| formula | space group | case | functional | remark | result |
|---|---|---|---|---|---|
| hexagonal lanthanum tribromide | - | (0001) biaxial strain, ε = +2.4% | vdW-DF2 | - | energy relative to the unstrained cell 2.891 meV/atom; mean in-plane stress, positive in tension 0.538 GPa |
| PdPtSi | P3m1 | [1-100], [0001] shear strain component = +4.5% | MACE-MPA-0 (machine-learned potential) | - | energy relative to the unstrained cell 7.589 meV/atom; shear stress 3.433 GPa |
| perovskite potassium trifluoromagnesate | - | uniaxially strained by +1.5% along [110] | PBE+D4 | - | energy relative to the unstrained cell 0.989 meV/atom; uniaxial stress, positive in tension 1.565 GPa |
| ordered In₀.₅Ga₀.₅P₀.₅As₀.₅ | Cm | (001) biaxial strain, ε = -0.75% | PBEsol+D3 | - | energy relative to the unstrained cell 0.969 meV/atom; mean in-plane stress, positive in tension -0.887 GPa |
| cubic barium difluoride | Fm-3m | uniaxially strained by +0.8% along [111] | DFT (PBE) | - | energy relative to the unstrained cell 0.238 meV/atom; uniaxial stress, positive in tension 0.488 GPa |
| Bi6TeSe5 | P3m1 | -1.5% biaxial strain in the (0001) plane | PBE+D3 | - | energy relative to the unstrained cell 3.354 meV/atom; mean in-plane stress, positive in tension -1.172 GPa |
| Na₃BS₃ (sodium orthothioborate) | C2/c | [001], [010] shear strain component = +3% | SevenNet-0 (machine-learned potential) | - | energy relative to the unstrained cell 0.435 meV/atom; shear stress 0.222 GPa |
| Rh₅B₄ | P6₃/mmc | (10-10) biaxial strain, ε = +2.4% | PET-MAD-S 1.6 (machine-learned potential) | - | energy relative to the unstrained cell 11.12 meV/atom; mean in-plane stress, positive in tension 6.847 GPa |
| Ge3C | P3m1 | +3.38% shear strain between [11-20] and [1-100] | MACE-MPA-0 (machine-learned potential) | - | energy relative to the unstrained cell 1.770 meV/atom; shear stress 0.979 GPa |
| Hf₂N (dihafnium nitride) | P4₂/mnm | (001) biaxial strain, ε = +0.75% | DFT (PBEsol) | doubtful | energy relative to the unstrained cell 2.260 meV/atom |
| Sc₂Ge₂Te₅ | P-3m1 | ε_biax = +1.5% in the (0001) plane, all other strains zero | DFT-LDA | - | energy relative to the unstrained cell 4.058 meV/atom; mean in-plane stress, positive in tension 1.545 GPa |
| ordered Zr₀.₅Ti₀.₅O₂ | P2/c | (010) biaxial strain, ε = +2% | rigid-ion Morse (force field) | - | energy relative to the unstrained cell 7.201 meV/atom; mean in-plane stress, positive in tension 4.470 GPa |